tetragonal Ga₅PAs₄ (I4̄m2)
functional: PET-OMAD-S+D3(BJ) (machine-learned potential)
volume per atom: 21.5 Å^3/atom